| Formula | Space group | Theory | ΔH_f [eV per atom] | experiment |
|---|---|---|---|---|
| CdSe | P63/mmc | r²SCAN+rVV10 | -0.64 | CdSe (α, P63mc): formation enthalpy = -143.8 kJ/mol (298.15 K, second law evaluation, transpiration vapour pressure) |
| Ca(O2)2 (calcium superoxide) | I4_1/amd | r²SCAN+rVV10 | -1.20 | - |